Simulation summary

| formula | space group | case | functional | effective volume of one added copper atom [Å^3] | Δμ_tot of the cell upon incorporation of a single Cu atom [μB] |
|---|---|---|---|---|---|
| Mg2Cd2TeSe3 | C2 | interstitial Cu | r²SCAN+rVV10 | 13.5 | 0.00 |
| β-Ga2Se3 | Cc | interstitial Cu | DFT-r2SCAN | 18.7 | 0.00 |